DFT results

We ran r2SCAN meta-GGA on orthorhombic NiMnS₂ in Pmc2₁ and found that its enthalpy of formation is -0.73 eV/atom. We ran r2SCAN meta-GGA on tetragonal RbAgS in P4/nmm and found that its enthalpy of formation is -0.74 eV/atom.